DFT results

We ran HISS on V_Zr-V_O in ordered Hf₀.₅Zr₀.₅O₂ (Pc) (on the O sublattice with 2 Hf and 2 Zr neighbours, average bond length 2.19 Å, total magnetization 0 μB for q = +2 and 1 μB for q = +1, in a metastable structure at q = +1) (remark: a lower electronic state was found; one vibration describes it poorly; the host also self-traps holes; such barriers missed their lab check, and real ones can be far lower) and found that its classical barrier to hole trapping by the defect in charge state +1, from configuration-coordinate curves is 0.58 eV.
We ran HISS on the point defect Rh_Mg in MgO (magnesium monoxide) (Fm3̄m) (spin magnetic moments of 0 and 1 μB in charge states +1 and 0, respectively) (remark: from an extrapolated curve; such barriers missed their lab check, and real ones can be far lower) and found that its ΔEb for electron capture, q = +1 (classical, from potential energy curves along the configuration coordinate) is 0.45 eV.
We ran DD-r2SCAN on the point defect P_O in zincite (zinc monoxide) (spin magnetic moments of 0 and 1 μB in charge states +1 and 0, respectively) (remark: one charge is never the lowest (negative U); a lower electronic state was found; one vibration describes it poorly; such barriers missed their lab check, and real ones can be far lower) and found that its classical barrier to hole trapping by the defect in charge state 0, from configuration-coordinate curves is 0.10 eV.
When the point defect F_O in alpha-aluminum(III) oxide (R3̄c) (spin magnetic moments of 0 and 1 μB in charge states +1 and 0, respectively) is calculated with HSE (remark: one charge is never the lowest (negative U); from an extrapolated curve; such barriers missed their lab check, and real ones can be far lower), the ΔEb for electron capture, q = +1 (classical, from potential energy curves along the configuration coordinate) is 0.53 eV and the Marcus barrier for electron capture in charge state +1 is 0.55 eV.
When V_O-N_O in monoclinic hafnium(IV) oxide (P2₁/c) (3-fold Hf-coordinated O site (mean distance 2.08 Å) and 3-fold Hf-coordinated O site (mean distance 2.08 Å), total magnetic moment 0 μB for q = +3 and 1 μB for q = +2, metastable configuration for q = +2) is calculated with HSE (remark: one charge is never the lowest (negative U); the host also self-traps holes; such barriers missed their lab check, and real ones can be far lower), the classical barrier to hole trapping by the defect in charge state +2, from configuration-coordinate curves is 1.50 eV and the Marcus barrier for valence-band hole capture by the +2 charge state is 1.31 eV.
When V_Ge-Ga_Si in zinc-blende Si₀.₅Ge₀.₅ (F4̄3m) (atomically ordered alloy, net magnetization 1 μB/cell (q = 0), 2 μB/cell (q = -1)) is calculated with r²SCAN (remark: the same atoms are lower as another defect; the spin is unsure; from an extrapolated curve; such barriers missed their lab check, and real ones can be far lower), the ΔEb for electron capture, q = 0 (classical, from potential energy curves along the configuration coordinate) is 0.27 eV.
When Hᵢ-O_N in β-trisilicon tetranitride (3-coordinate N site, mean N–Si bond length 1.73 Å, spin-only moments 0 μB (charge +2) and 1 μB (charge +1)) is calculated with DD-r2SCAN (remark: one charge is never the lowest (negative U); the pair isn't bound at some charges; the carrier changes its orbital on the way; such barriers missed their lab check, and real ones can be far lower), the classical barrier to hole trapping by the defect in charge state +1, from configuration-coordinate curves is 1.85 eV and the Marcus barrier for valence-band hole capture by the +1 charge state is 0.89 eV.
We ran r²SCAN on N on Ge's site next to Sn on Ge's site in diamond-cubic Ge (Fd-3m) (net spin 0 μB at charge +1 and 1 μB at charge 0) (remark: depends on the cell's size; from an extrapolated curve; such barriers missed their lab check, and real ones can be far lower) and found that its ΔEb for electron capture, q = +1 (classical, from potential energy curves along the configuration coordinate) is 1.52 eV.
When Ge on Si's site next to a vacancy of C in 4H-SiC (P63mc) (on the hexagonal site of Si and the quasi-cubic site of C, net spin 1 μB at charge -1 and 0 μB at charge -2) is calculated with DD-r2SCAN (remark: such barriers missed their lab check, and real ones can be far lower), the ΔEb for electron capture, q = -1 (classical, from potential energy curves along the configuration coordinate) is 0.01 eV, the Marcus barrier for electron capture in charge state -1 is 0.00 eV and the Marcus barrier for valence-band hole capture by the -2 charge state is 1.83 eV.
When Zn_Ga-Li_Ga in hexagonal gallium mononitride (spin magnetic moments of 2 and 1 μB in charge states +1 and 0, respectively) is calculated with HSE (remark: such barriers missed their lab check, and real ones can be far lower), the ΔEb for electron capture, q = +1 (classical, from potential energy curves along the configuration coordinate) is 0.69 eV.
We ran DD-r2SCAN on the point defect C_O in bixbyite diindium trioxide (Ia3̄) (spin magnetic moments of 0 and 1 μB in charge states +6 and +5, respectively) (remark: it has rearranged away from the named sites; one charge is never the lowest (negative U); an unsure charge correction; the host also self-traps holes; such barriers missed their lab check, and real ones can be far lower) and found that its classical barrier to hole trapping by the defect in charge state +5, from configuration-coordinate curves is 0.29 eV.
We ran HISS on the point defect Tc_Al in wurtzite aluminium nitride (P6₃mc) (total magnetization (μB): 0 for q = 0, 1 for q = -1, metastable minimum for q = -1) (remark: from an extrapolated curve; such barriers missed their lab check, and real ones can be far lower) and found that its ΔEb for electron capture, q = 0 (classical, from potential energy curves along the configuration coordinate) is 0.38 eV.
We ran DD-r2SCAN on the point defect Ir_Ga in zinc-blende gallium monoarsenide (spin magnetic moments of 0 and 1 μB in charge states +2 and +1, respectively) (remark: from an extrapolated curve; such barriers missed their lab check, and real ones can be far lower) and found that its ΔEb for electron capture, q = +2 (classical, from potential energy curves along the configuration coordinate) is 1.85 eV.
When the point defect Cu_La in A-lanthanum sesquioxide (spin magnetic moments of 0 and 1 μB in charge states 0 and -1, respectively) is calculated with DD-r2SCAN (remark: it has rearranged away from the named sites; the host also self-traps holes; such barriers missed their lab check, and real ones can be far lower), the classical barrier to hole trapping by the defect in charge state -1, from configuration-coordinate curves is 0.07 eV and the Marcus barrier for valence-band hole capture by the -1 charge state is 0.06 eV.
When N on Si's site next to interstitial Ni in diamond cubic Si (Fd-3m) (net spin 1 μB at charge 0 and 0 μB at charge -1) is calculated with DD-r2SCAN (remark: from an extrapolated curve; such barriers missed their lab check, and real ones can be far lower), the ΔEb for electron capture, q = 0 (classical, from potential energy curves along the configuration coordinate) is 0.63 eV and the classical barrier to hole trapping by the defect in charge state -1, from configuration-coordinate curves is 0.33 eV.
We ran HSE on a Mn substitutional on Y in C-type O₃Y₂ (on the Y site with 6 O neighbours at a mean 2.28 Å, net spin 3 μB at charge +1 and 4 μB at charge 0) (remark: from an extrapolated curve; such barriers missed their lab check, and real ones can be far lower) and found that its ΔEb for electron capture, q = +1 (classical, from potential energy curves along the configuration coordinate) is 1.03 eV.
When the point defect Sr_Zr in baddeleyite (zirconium(IV) oxide) (spin magnetic moments of 1 and 0 μB in charge states -1 and -2, respectively) is calculated with HSE (remark: one charge is never the lowest (negative U); the host also self-traps holes; from an extrapolated curve; such barriers missed their lab check, and real ones can be far lower), the classical barrier to hole trapping by the defect in charge state -2, from configuration-coordinate curves is 0.01 eV and the Marcus barrier for valence-band hole capture by the -2 charge state is 0.03 eV.